Simulation summary

* Sr2LaTaO6 [R-3]: RPA@r2SCAN ΔEf -3.32 eV per atom
* ScAl₄P₅ [I4̄]: r2SCAN ΔEf -0.79 eV per atom